Calculated properties

formula & space group & functional & result & measured \\
\hline
hexagonal BaMgAu & P$\bar{6}$m2 & r2SCAN & electronic density of states near the Fermi level (within about 0.2 eV) 0.659 states/eV per atom; average Fermi velocity 5.006 10⁵ m/s; directionally averaged bare plasma frequency 4.159 eV; in-plane Drude plasma frequency 4.505 eV; bare c-axis plasma frequency ω$_p$,c 3.362 eV; direction-averaged ρλ 18.63 10⁻¹⁶ Ω m² & - \\
Mn & Fm-3m & PET-OMAD-S (machine-learned potential) & G$_{VRH}$ 79.55 GPa; Hill-averaged Young's modulus 217.8 GPa; stiffness matrix element C11 319.1 GPa; stiffness matrix element C12 256.5 GPa; stiffness matrix element C44 145.7 GPa; ω$_{max}$(Γ) of the simulation cell 243.0 cm-1 & Mn (I-43m): shear modulus = 80 GPa, Young's modulus = 201.6 GPa (298 K) \\